{"compound": "CaRuCoAs2", "space_group": "I-4m2", "method": "r²SCAN", "density of states within about 0.2 eV of the Fermi level [states/eV per atom]": 0.391, "Drude plasma energy (mean over directions) [eV]": 3.757, "Drude plasma energy (in the basal plane) [eV]": 3.792, "Drude plasma energy (along c) [eV]": 3.688, "resistivity times mean free path, ρλ (mean over directions) [10⁻¹⁶ Ω m²]": 17.43, "resistivity times mean free path, ρλ (in the basal plane) [10⁻¹⁶ Ω m²]": 17.62}